{"compound": "ZrRhAs (1 1 0) surface", "space_group": "F-43m", "system": "10.7 Å thick", "method": "DFT-r2SCAN", "electron affinity (EA) [eV]": 3.8}